First-principles data

Crystal	Symmetry	Functional	Remark	Result
NbPt2S5Se	P3m1	HSE06+D3(BJ)	-	calculated band gap Eg 0.00 eV
CaTl2Br4	C2/m	PBEsol	without LO-TO splitting	highest-frequency Γ mode without LO–TO splitting 200 cm-1
Al2MoNb3C2	#156	PBEsol	-	resistivity ρ at 300 K 18.8 uOhm cm
niobia	#11	rVV10	-	highest zone-center phonon frequency of the computed cell 943.6 cm-1